DFT results

| crystal | space group | system | method | remark | highest zone-center phonon frequency [cm-1] |
|---|---|---|---|---|---|
| Ga3Al2AsSb4 | R3m | -1.6% uniaxial strain along [0001] | PET-MAD-S 1.6 (machine-learned potential) | without LO-TO splitting | 333 |
| wolframite-type gallium niobate | - | - | PET-OMAD-S (machine-learned potential) | without LO-TO splitting | 795 |
| Cs4IrO4 | C2/m | - | MACE-MPA-0 (machine-learned potential) | without LO-TO splitting | 635 |
| ordered Mg0.4Cd0.2Zn0.4Se | R3m, no. 160 | - | DFT (PBEsol) | without LO-TO splitting | 317 |
| CaZnAl | F-43m, no. 216 | - | DFT (PBEsol) | without LO-TO splitting | 222 |
| Li2TlSbO4 | I-42m, no. 121 | - | DFT (PBEsol) | without LO-TO splitting | 675 |
| ordered Ta0.5Nb0.5OBr2I | Cm, no. 8 | +0.8% axial strain in the [001] direction | SevenNet-0+D3(BJ) (machine-learned potential) | without LO-TO splitting | 337 |
| Sc2S2Se | R-3m, no. 166 | - | PET-OMat-S+D3(BJ) (machine-learned potential) | without LO-TO splitting | 351 |
| SrHfP2 | R-3m, no. 166 | - | PET-MAD-S 1.6 (machine-learned potential) | without LO-TO splitting | 340 |
| TiMoRu | P4/nmm, no. 129 | - | DFT (PBEsol) | without LO-TO splitting | 302 |
| vanadium phosphide | Cmcm, no. 63 | - | DFT (PBEsol) | without LO-TO splitting | 482 |
| calcium bismuthide | P-3m1, no. 164 | - | hybrid DFT (HSE06) | doubtful: it relaxed to a cell whose proportions differ from the given one's by over 8%; without LO-TO splitting | 182 |